First-principles data

PBEsol ΔSCF on r²SCAN+rVV10 geometries predicts that a surface Rh atom (bonded to 9 Rh, and to Mo of the adsorbate; level with the adsorbate-free surface's top heavy atom) beside intact adsorbed MoOCl4 on bare Rh(111) (coverage 1.01 per nm²) (remark: its lab check passed, but had no case like this; at best metastable, as a reacted form is lower) has a Rh 3d5/2 BE (vs. E_F, one-point calibration to experiment) of 306.60 eV and a binding energy offset of the rhodium 3d5/2 photoemission peak from the substrate's own peak of -0.62 eV.